Calculated properties

Formula  System  Functional  Remark  Result
bond scission in AlH(CH3)2* to give AlH(CH3)* and CH3* on Al-terminated RuAl(100) with a pre-existing F adlayer of 13.0 atoms per nm²  slab cell with a surface area of 1.07 nm²  optB88-vdW//rev-vdW-DF2  the same calculation in rev-vdW-DF2 missed its lab check on clean surfaces' barriers; the surface itself rearranges; the barrier may be too high, as the path starts above the reactants' lowest state; the saddle has no imaginary mode on a rigid slab; the layer rearranges into a higher form than its reference, and a lower one may exist; the saddle is mainly another motion than the bond's breaking  activation barrier from the adsorbed reactant 1.23 eV
zincblende gallium(III) phosphide  Nb incorporated on the Ga sublattice (Nb(Ga)), net magnetization 1 μB (q = +1), 2 μB (q = 0)  HISS  -  mass-weighted displacement ΔQ between the charge states (+1/0) 1.16 amu^½ Å; largest displacement of an atom between the charge states (+1/0) 0.04 Å
gaseous V(NMe2)4  name: tetrakis(dimethylamido)vanadium  G0W0@ωB97X-D3(BJ)//ωB97X-D3(BJ)  not checked against measurements  binding energy of occupied level 1 (counted from the highest, with levels of like energy grouped) 7.2 eV; binding energy of occupied level 2 (counted from the highest, with levels of like energy grouped) 7.7 eV; binding energy of occupied level 3 (counted from the highest, with levels of like energy grouped) 8.1 eV; binding energy of occupied level 4 (counted from the highest, with levels of like energy grouped) 9.0 eV; binding energy of occupied level 5 (counted from the highest, with levels of like energy grouped) 10.9 eV; binding energy of occupied level 6 (counted from the highest, with levels of like energy grouped) 11.0 eV
amorphous In-Ga-Zn oxide (In:Ga:Zn = 1:4:1)  In atom (bonded to 6 O at 2.07 to 2.33 Å), defect-free, quenched sample 7  HSE06 on r²SCAN geometries  such values missed their lab check, which had only other elements; a learned potential made the glass  quadrupole coupling C_Q of ¹¹⁵In 113 MHz